1. hexagonal Fe6HfGe6 in P6/mmm, hexagonal: r2SCAN meta-GGA % change in a per 1% change in cell volume 0.35, percent expansion of the c axis for 1% volume expansion 0.30
2. tetragonal Cu2ZnSnS4 (CZTS) in P-42c, tetragonal: r2SCAN meta-GGA (remark: signs depend on the cell's orientation) piezoelectric polarisation per unit strain, e14 0.16 C m⁻², piezoelectric polarisation per unit strain, e36 0.20 C m⁻²
3. Ag2Mn3V3O12 in C2/c: r²SCAN+U and HSE06 maximum polar-mode LO frequency ω_LO 889 cm^-1
4. β-SrCN2 in R-3m: r2SCAN meta-GGA hole Fröhlich coupling constant 3.9, Fröhlich α for electrons 2.6
5. orthorhombic Na2DyWO8P in Ibca, orthorhombic: r2SCAN meta-GGA (remark: without LO-TO splitting) maximum zone-center phonon frequency (no LO-TO splitting) 1146 cm^-1
6. cubic AlIn3As4 in P-43m, cubic, negative charge carriers (e⁻): HSE06 + SOC Seebeck coefficient at 300 K and a carrier concentration of 1e+18 cm⁻³ -154 μV K⁻¹, Seebeck coefficient at 300 K and a carrier concentration of 1e+19 cm⁻³ -47 μV K⁻¹
7. monoclinic LaGeS3 in P21/c, monoclinic: r2SCAN meta-GGA wavenumber of the most intense infrared band 151 cm^-1, maximum IR mode intensity 231 km/mol, total infrared absorption intensity 1934 km/mol, maximum polar-mode LO frequency ω_LO 428 cm^-1
8. hexagonal NbNaSeS in P63mc, hexagonal, at 300 K: r2SCAN meta-GGA median v_g of heat-carrying phonons along the direction of lowest κ 1.4 km/s, median relaxation time of heat-carrying phonons along the lowest-κ direction 10 ps
9. Sn2P2Se6 in P21/c: r²SCAN + SOC (remark: The undoped crystal's own electrons and holes change the coefficient by 10 μV/K or more up to 10¹⁸ per cm³ at 900 K, and the second set's often at heavier doping and lower temperature too. Those values hang on the gap, and on giving electrons and holes the same relaxation time. r2SCAN usually makes a gap too narrow. HSE06 gives these bands a gap of 1.67 eV) relaxation-time-normalized electrical conductivity of the undoped crystal along its most conductive axis at 900 K 0.0062 ×10¹⁸ per Ω m s, undoped conductivity-to-relaxation-time ratio in the second most conductive principal direction at 900 K 0.0017 ×10¹⁸ per Ω m s, intrinsic conductivity per relaxation time σ/τ at 900 K along the least conductive axis 0.0017 ×10¹⁸ per Ω m s
10. Li4SnS4 in Pnma: r2SCAN meta-GGA maximum polar-mode LO frequency ω_LO 475 cm^-1
11. monoclinic Cr5CsSe8 in C2/m, monoclinic, at 300 K: r2SCAN meta-GGA median free path of the heat carriers 23 nm, median group velocity of heat-carrying phonons 2.0 km/s, thermal-conductivity-weighted median phonon lifetime 12 ps
12. monoclinic LaSbO4 (lanthanum orthoantimonate) in P21/c, monoclinic: r2SCAN meta-GGA (remark: without LO-TO splitting) maximum zone-center phonon frequency (no LO-TO splitting) 708 cm^-1